First-principles data

| formula | symmetry | system | functional | remark | result |
|---|---|---|---|---|---|
| Ca/Hf co-substituted wurtzite GaN with cation-site fractions of 16.7% Ca and 16.7% Hf | - | uniform switching path through layered-hexagonal, (0001) film, ε_biax = -2%, one quasirandom Ga32Ca8Hf8N48 cell | r2SCAN+rVV10 | - | mean travel of the anions relative to the cations 1.323 Å; effective charge of an anion over its travel -2.95 e |
| exchange reaction WH(O)Cl3(g) + BH3(g) → WH2(O)Cl2(g) + BH2Cl(g) | - | - | PW6B95-D3(BJ)//ωB97X-D3(BJ) | not checked against measurements | reaction enthalpy at 298 K -26.6 kJ/mol |
| free-standing (110) slab of monoclinic (P21/c) Hf0.5Zr0.5O2 with 8 cation layers | - | alternating planes of hafnium and zirconium, uptake of 1 HCl per 38 Å² cell on each face | r2SCAN+rVV10 | not checked against measurements; sensitive to the arrangement of H | mean bond length in cation layer 7 (counted from the face with the higher vacuum level) 2.139 Å; mean bond length in cation layer 8 (counted from the face with the higher vacuum level) 2.131 Å |
| the reaction Ni(CH2CHCH2)Cp(g) + 8 NH3(g) → Ni(s) + 8 HCN(g) + 13 H2(g) | - | - | rev-vdW-DF2 | this method missed its lab check, putting depositions too far uphill | electronic reaction energy 15.88 eV; reaction free energy with each gas at 1 bar (200 °C) 5.36 eV; reaction free energy with each gas at 1 bar (300 °C) 3.78 eV; reaction free energy with each gas at 1 bar (400 °C) 2.17 eV |
| free-standing single layer of 1T-PtSe2 with one adsorbed chromium atom | - | - | rev-vdW-DF2 | the same atoms are lower as another defect; not checked against measurements | binding energy of the free neutral atom to the sheet (positive if bound) 2.04 eV |
| C diffusion along the Σ9 (114)[1-10] symmetric tilt grain boundary in bcc Mo | - | - | r2SCAN meta-GGA | this method missed its lab check | energy of the substitutional C above the most stable state of C there 2.40 eV; energy of the interstitial C above the most stable state of C there 0.00 eV |
| gaseous Ga(SiH3)3 | - | name: tris(silyl)gallium | binary-encounter-Bethe (BEB) theory on G0W0 levels//ωB97X-D3(BJ) | not checked against measurements | total electron-impact ionization cross section at 10 eV 0.301 Å²; total electron-impact ionization cross section at 12 eV 1.16 Å²; total electron-impact ionization cross section at 15 eV 4.01 Å²; total electron-impact ionization cross section at 20 eV 8.74 Å²; total electron-impact ionization cross section at 30 eV 14.5 Å²; total electron-impact ionization cross section at 50 eV 17.9 Å² |
| Pb2ZrTiO6 | R3m | Pd on Pb's site, on the 3a site with 9 O neighbours at a mean 2.77 Å | r2SCAN with HSE06 band edges | a lower state may be missing; less sure for a partly filled d or f shell; a charge may not be stable; the host's gap is unsure | transition level above valence band (0/-1) 2.40 eV; transition level below conduction band (0/-1) 1.48 eV; transition level above valence band (-1/-2) 2.56 eV; transition level below conduction band (-1/-2) 1.31 eV |
| rutile TiO2 | P4_2/mnm | nickel on the titanium site (Ni_Ti), charge -2, spin 1, about D2h symmetry, nucleus: Ni with 6 O at 2.04 to 2.05 Å, part of the defect and with the most spin | HSE06 hybrid DFT | transition-metal guests' couplings missed their lab check; much of the isotropic part may be the PAW potential's error; the orbital term is left out, and may be large | principal ⁶¹Ni hyperfine value (smallest in size) 62.6 MHz; principal ⁶¹Ni hyperfine value (middle in size) 71.4 MHz; principal ⁶¹Ni hyperfine value (largest in size) 79.8 MHz; core-polarization part of the isotropic ⁶¹Ni hyperfine coupling 86.4 MHz |
| bare GeO2 rutile (110) | - | etch step SOCl2(g) → Cl (on 1 Ge) + SOCl (on 1 Ge and 1 O) (SOCl2 breaking its S-Cl bond), 1.07 nm² surface cell | transition-state theory on HSE06-D3(BJ)//r2SCAN+rVV10 | not checked against measurements; sensitive to the slab's thickness | log10 of the rate of crossing the barrier in s⁻¹ (from the gas at 1 Torr, per free site, 600 °C) 4.2; log10 of the rate constant of crossing the barrier in s⁻¹ (from the adsorbed state, 25 °C) 7.9; log10 of the rate constant of crossing the barrier in s⁻¹ (from the adsorbed state, 250 °C) 9.8; log10 of the rate constant of crossing the barrier in s⁻¹ (from the adsorbed state, 600 °C) 10.8 |
| Mo3Al | Pm-3n | rhenium on the molybdenum site (Re_Mo), element-rich limits at μi = μi(pure element) or where a vacancy formation energy reaches zero, other compounds neglected | RPBE on r2SCAN geometries | not checked against measurements | solution energy (Mo-rich, Re from bulk Re) 0.08 eV; solution energy (Al-rich, Re from bulk Re) -0.23 eV |
| gaseous Co(SiH3) | - | name: (silyl)cobalt | binary-encounter-Bethe (BEB) theory on G0W0 levels//ωB97X-D3(BJ) | not checked against measurements | peak total electron-impact ionization cross section 9.18 Å²; electron energy at the peak of the ionization cross section 76 eV |
| HF attack on a Hf(OH)3-OHf(OH)3 cluster representing HfO2 with Hf–O bond rupture in aqueous medium | - | pathway with the entering group first bound to the metal, at 1 M etchant with 4 more explicit waters | ωB97M-V/SMD//B3LYP-D4 | this method missed its lab check; the metal has fewer neighbors than in many solids, so may react far more easily than its film; the metal may hold too few waters; ωB97M-V's barriers on metals are below measured ones; forms with a further bridge, which can be much lower, were left out | gas-phase electronic part of the Gibbs energy barrier at 25 °C 73.9 kJ/mol; continuum solvation part of the Gibbs energy barrier at 25 °C -3.4 kJ/mol; zero-point part of the Gibbs energy barrier at 25 °C -15.0 kJ/mol; thermal enthalpy part of the Gibbs energy barrier at 25 °C -1.4 kJ/mol; entropic (-TΔS) part of the Gibbs energy barrier at 25 °C 1.2 kJ/mol |
| scandium-doped HfO2 in the polar Pca2_1 phase, Sc on 6.25% of cation sites with compensating V_O on 1.56% of O sites | - | ε = +3% (biaxial), (111) film, Hf30Sc2O63 SQS supercell, uniform P reversal along the tetragonal-mediated path | r2SCAN+rVV10 | not checked against measurements; the tetragonal structure is distorted | switching barrier 32.8 meV per formula unit; energy of the reversed state relative to the start, with the dopants left in place 9.9 meV per formula unit; spontaneous polarization (half the charge switched along c) 40.7 μC/cm²; spontaneous polarization (normal to the film) 22.9 μC/cm² |
| a-In–Ga–Zn–O with cation ratio In:Ga:Zn = 2:1:2 | - | O atom (bonded to 1 In, 1 Ga and 2 Zn at 1.97 to 2.16 Å), pristine structure from quench run 6 | r2SCAN with semicore states | such values missed their lab check; a learned potential made the glass | quadrupole coupling C_Q of ¹⁷O 2.87 MHz |
| gaseous Ir(OH) | - | name: hydroxoiridium | binary-encounter-Bethe (BEB) theory on G0W0 levels//ωB97X-D3(BJ) | not checked against measurements | total electron-impact ionization cross section at 10 eV 0.392 Å²; total electron-impact ionization cross section at 12 eV 1.31 Å²; total electron-impact ionization cross section at 15 eV 2.78 Å²; total electron-impact ionization cross section at 20 eV 4.89 Å²; total electron-impact ionization cross section at 30 eV 7.43 Å²; total electron-impact ionization cross section at 50 eV 9.30 Å² |